At the rev-vdW-DF2 level, B2PN (space group Pm) shows a formation energy per atom of -0.28 eV per atom.

According to AM05, Hf₂NbVO₈F₂ (space group Cm, no. 8) (remark: doubtful: it includes the strain energy of another functional's geometry) has a formation energy per atom of -3.09 eV per atom.

According to PET-OMAD-S (machine-learned potential), MgCu₂SnS₄ (space group P4̄2m, no. 111) has a formation energy per atom of -0.63 eV per atom.

According to r2SCAN+SOC, AgPd₂Zn (space group P4/mmm, no. 123) (P4/mmm before relaxation) has a formation energy per atom of -0.38 eV per atom.

At the PET-OMat-S (machine-learned potential) level, LaAg₂Ga₂ (space group I4/mmm, no. 139) shows a formation energy per atom of -0.42 eV per atom.

At the PET-OMat-S (machine-learned potential) level, TiMoS₂Te₂ (space group P3m1, no. 156) (remark: doubtful: it includes the strain energy of another functional's geometry) shows a formation energy per atom of -0.70 eV per atom.

According to AM05, VCrB₄ (space group Pmma, no. 51) (remark: doubtful: it includes the strain energy of another functional's geometry) has a formation energy per atom of -0.58 eV per atom.

At the rVV10 level, LaAg₂SbO₂Se₂ (space group P4mm, no. 99) (remark: doubtful: it includes the strain energy of another functional's geometry) shows a formation energy per atom of -1.34 eV per atom.

According to PET-OMat-S (machine-learned potential), Au₄In₃Sb (space group Cmmm, no. 65) has a formation energy per atom of -0.16 eV per atom.

At the DFT-r2SCAN level, LaAuZn₂Si (space group Imm2, no. 44) shows a formation energy per atom of -0.61 eV per atom.

According to DFT-HSE06, Cu2Ga2S3Te (space group C2) has a formation energy per atom of -0.61 eV per atom.

At the N12 level, Y₂FeCo₃ (space group R3̄m, no. 166) shows a formation energy per atom of -0.17 eV per atom.